Calculated properties

* amorphous InGaZnO4, O atom (bonded to 1 In, 1 Ga and 2 Zn; 3.17 Å from the defect) at interstitial H (charge -1; as a hydroxyl; nearest metals Zn at 2.4 Å, In at 2.6 Å, In at 2.6 Å, Zn at 2.8 Å and In at 3.2 Å): DFT-r2SCAN (remark: not checked against measurements; a learned potential made the glass; it may ionize in a larger cell; metals trap two of the electrons, and in HSE06 such forms are almost never as stable as charge +1; includes a lasting rearrangement of the glass; without the cell's charged background, about 0.2 eV higher per unit of positive charge; with the core hole its sign may differ) O 1s binding energy shift without final-state effects, relative to the O average in the defect-free film 0.17 eV, O 1s binding energy shift in the initial-state approximation, relative to the same atom without the defect 0.00 eV